DFT results

## HfZr9Al2 in P4/mmm
r²SCAN results
interband imaginary permittivity ε″ at 0.5 eV: 96
interband imaginary permittivity ε″ at 0.75 eV: 72
interband imaginary permittivity ε″ at 1 eV: 55
interband imaginary permittivity ε″ at 1.25 eV: 43
interband imaginary permittivity ε″ at 1.5 eV: 31
interband imaginary permittivity ε″ at 2 eV: 22

## Zr3PtN in Cmcm
r²SCAN results
interband imaginary permittivity ε″ at 0.5 eV: 43
interband imaginary permittivity ε″ at 0.75 eV: 41
interband imaginary permittivity ε″ at 1 eV: 32
interband imaginary permittivity ε″ at 1.25 eV: 29
interband imaginary permittivity ε″ at 1.5 eV: 27
interband imaginary permittivity ε″ at 2 eV: 20

## Co3Al2Si in P4/mmm
r²SCAN results
interband imaginary permittivity ε″ at 3 eV: 12
interband imaginary permittivity ε″ at 5 eV: 9.3

## EuTiN2 in Pmmn
r²SCAN results
interband imaginary permittivity ε″ at 3 eV: 5.6
interband imaginary permittivity ε″ at 5 eV: 6.7